tetragonal copper cadmium germanium selenide by r2SCAN+rVV10 -> ΔE_f -0.40 eV per atom
orthorhombic Co2FeSi2 (No. 51) by r2SCAN -> ΔE_f -0.27 eV per atom